1. hexagonal ordered GaTe0.5S0.5 (space group P6_3mc): r²SCAN+rVV10 theoretical density 4.78 g/cm^3, energy relative to the most stable decomposition products 81 meV per atom, cohesive energy 3.41 eV/atom